First-principles data

We ran hybrid DFT (HSE06) on substitutional Na on the Ga site (Na_Ga) in GaP (gallium(III) phosphide) (defect charge of -2) (remark: its small supercell probably lowers the symmetry) and found that its on-site force constant of Na (in any direction) is 5.7 eV/Å².
We ran DFT (PBEsol) on substitutional Na on the Si site (Na_Si) in 4H-silicon carbide (neutral defect at the silicon k site in 4H, 3 unpaired spins) (remark: from a small supercell, whose images affect the defect strongly) and found that its on-site force constant of Na (softest direction) is 6.6 eV/Å², its on-site force constant of Na (intermediate direction) is 7.8 eV/Å² and its on-site force constant of Na (stiffest direction) is 7.9 eV/Å².